Simulation summary

Si(100)-(2×1), with one H on each dimer atom, etch step F2(g) → 2 F (together on a further Si), with the surface's Si-Si and Si-H parted (the first reaction of F2 near the Si-Si dimer bond of (*Si)2(*SiH)SiF), 1.18 nm² cell by rev-vdW-DF2//r²SCAN+rVV10 (remark: not checked against measurements) → adsorption energy of the reactant in the initial state, negative when bound -0.12 eV
H-covered GaN(0001)-2×2 with N adatoms, reaction In(CH3)3(g) + H* → In(CH3)2* + CH4(g) (exchange with a surface group; the molecule's C atom bonds to the surface group's H atom, and the rest of the molecule stays on the surface) at a surface N adatom, 1.05 nm² cell by HSE06-D3(BJ)//r²SCAN+rVV10 (remark: not checked against measurements) → ΔE_ads before reaction (negative if bound) -1.09 eV, reaction energy from separated reactants to separated products -0.92 eV, energy change from separated reactants to products still adsorbed on the surface -1.21 eV, energy needed to release the adsorbed product into the gas phase 0.29 eV
hydroxylated wurtzite ZnO(0001), with 5.6 bridging OH per nm², reaction O-H* + SiH(NMe2)3 → O-SiH(NMe2)2* + HNMe2 (first ligand exchange), 1.08 nm² cell by HSE06-D3(BJ)//r²SCAN+rVV10 (remark: not checked against measurements; the polar slab has an unscreened field) → ΔE_ads before reaction (negative if bound) -1.36 eV, reaction energy from separated reactants to separated products -0.12 eV, best-site reaction energy including product desorption, from separated reactants to separated products (best of the sites found) -1.45 eV, energy change from separated reactants to products still adsorbed on the surface -0.81 eV, energy needed to release the adsorbed product into the gas phase 0.69 eV
OH-terminated α-quartz SiO2(0001) (geminal silanols, 9.7 OH/nm²), etch step (*O)2SiF2 + MeOH(g) → (*O)SiF2(OCH3) + *OH (MeOH breaking the Si-O back bond), supercell cross-section 1.44 nm² by HSE06-D3(BJ)//r²SCAN+rVV10 with a CCSD(T) cluster correction (remark: not checked against measurements) → energy of adsorption before reaction (negative = favourable) -0.78 eV, energy of the product state with respect to the non-interacting reactants -0.17 eV